First-principles data

Task: estimate the r2SCAN+U result for WCr₂BiO₈ (space group Cmmm).
Answer: electronic DOS at the Fermi energy 0.091 per eV per atom